First-principles data

Formula & Space group & System & Theory & Remark & γ_surf [J/m²] \\
\hline
NpSe & Fm-3m & (110) surface, 10.1 Å film & MACE-MPA-0 (machine-learned potential) & - & 1.1 \\
La5As4Bi & R-3m & (11-20) surface, 4.4 Å film & HSE06 & doubtful: it includes the strain energy of another functional's geometry & 0.9 \\
HfZrSn₂S₈ & #119 & (100) slab, 12.5 Å thick & LDA & doubtful: it includes the strain energy of another functional's geometry & 0.5 \\
Pt₃Pd₂Zn₄ & #164 & (11-20) slab, 6.4 Å thick & PET-MAD-S 1.6 (machine-learned potential) & - & 1.4 \\
TaPd & #123 & (101) slab, 11.5 Å thick & r2SCAN+SOC & - & 2.3 \\
Sc₄PdAg₃ & #123 & (110) slab, 11.8 Å thick & HSE06 & doubtful: it includes the strain energy of another functional's geometry & 1.2 \\
MgCd₂STe₂ & #156 & (11-20) slab, 8.8 Å thick & SG4 & doubtful: it includes the strain energy of another functional's geometry & 0.2 \\
Mn₃Fe & #139 & (100) slab, 5.2 Å thick & PET-OMat-S (machine-learned potential) & - & 2.8 \\